Calculated properties

Task: estimate the evGW@r2SCAN result for CSe2 (space group Pbcn, orthorhombic).
Answer: calculated smallest direct gap 5.281 eV

Task: estimate the HSE result for Ag2Li2TiS4 (space group I-42m) (+2% uniaxial strain along [001]).
Answer: calculated smallest direct gap 3.240 eV and median energy of optical transitions 5.953 eV

Q: What does HSE03 give for LiGaSnSe4 (space group I-4, tetragonal)?
A: The calculated smallest direct gap is 2.267 eV.

Task: estimate the HSE06+D3 result for Hf2Zr2S7Se (space group P3m1) (-1% uniaxial strain along [0001]).
Answer: calculated smallest direct gap 1.858 eV, hole effective mass (harmonic mean over directions) 0.327 mₑ, energy relative to the unstrained structure 0.276 meV/atom and applied uniaxial stress (σ > 0 for tension) -0.254 GPa